{"compound": "a-In–Ga–Zn–O with cation ratio In:Ga:Zn = 4:2:3", "system": "metal atom (of those within 4 Å) whose 1s level changes most at interstitial H (charge +1)", "method": "LAK ΔSCF on r2SCAN geometries", "remark": "not checked against measurements; a learned potential made the glass; without the cell's charged background, about 0.2 eV higher per unit of positive charge; some sites aren't minima in HSE06; some sites include a lasting rearrangement of the glass", "mean In 3d core-level binding-energy shift over 10 In sites (relative to the In mean in the defect-free film) [eV]": 0.15, "minimum In 3d core-level binding-energy shift over 10 In sites (relative to the In mean in the defect-free film) [eV]": -0.43, "maximum ΔEB(In 3d) over 10 In-occupied sites, referenced to the mean for In in the defect-free film [eV]": 0.39, "average In 3d binding energy shift of the 6 In atoms coordinated by 5 O, with respect to the In average in the defect-free film [eV]": 0.16}